Computed values

crystal, space group, functional, result
RhPd5Pt6, Immm, DFT (r2SCAN), orbital-resolved DOS at E_F for Rh 4d (eV⁻¹ per Rh atom) 1.61; orbital-resolved DOS at E_F for Pd 4d (eV⁻¹ per Pd atom) 1.17; orbital-resolved DOS at E_F for Pt 5d (eV⁻¹ per Pt atom) 1.27
Sr2Ir3PtSi4, P-4m2, DFT (r2SCAN), reflectance at a wavelength of 450 nm 47 %; reflectance at a wavelength of 550 nm 49 %; reflectance at a wavelength of 633 nm 64 %; reflectance at a wavelength of 650 nm 66 %